| formula | case | functional | remark | isotropic component of the ¹⁷⁷Hf hyperfine tensor [MHz] | dipolar ¹⁷⁷Hf hyperfine coupling constant T (A∥ = a_iso + 2T) [MHz] |
|---|---|---|---|---|---|
| ferroelectric orthorhombic HfO₂ | N-vacancy pair (N(O)–V(O)), charge 0, spin 1/2, on the O site with 3 Hf at a mean 2.10 Å and the O site with 4 Hf at a mean 2.18 Å, about C1 symmetry, nucleus: Hf with 5 O at 2.03 to 2.24 Å and 1 N at 2.07 Å, 3.94 Å from the atom with the most spin | r2SCAN on HSE06 geometries | hardly checked against measurements for such a metal; the electron may be partly the host's own; the orbital term is left out, and may be large; the isotropic part lacks core polarization | 30.4 | 5.53 |